Calculated properties

An O atom (bonded to 2 In, 1 Ga and 1 Zn; 2.58 Å from the defect) at an O vacancy (charge 0; the missing O was bonded to 1 In, 2 Ga and 1 Zn; nearest metals In at 1.6 Å, Zn at 2.0 Å, Ga at 2.3 Å, Ga at 2.5 Å and Ga at 2.8 Å) in amorphous InGaZnO₄ (a-InGaZnO₄) was studied in DFT-r2SCAN (remark: not checked against measurements; a learned potential made the glass; with the core hole its sign may differ), where its initial-state contribution to the O 1s binding energy shift from the average over O atoms in the defect-free film equals 0.15 eV and its O 1s binding energy shift without final-state effects, relative to the same atom in the absence of the defect equals 0.35 eV.